At the r²SCAN+rVV10 level, CsHgPO₄ [C2] shows a ΔEf of -1.87 eV per atom.